First-principles data

Cr3WTi2 (P4/mmm, No. 123); r2SCAN meta-GGA; formation energy 0.1 eV per atom